Calculated properties

formula, case, method, remark, passivation reaction energy (negative if exothermic) exchanging atoms with fcc Al and Si (Fermi level at mid-gap of 4H-SiC) [eV]
a Si dangling bond (backed by two C and one N) with Al in place of the Si near the interface of nitrided SiO2 on 4H-SiC(11-20), 0.7 Å into the 4H-SiC from interface 2, HISS, one site in one model; a hybrid's energy for a metal is a doubtful reference; not checked against measurements, -1.20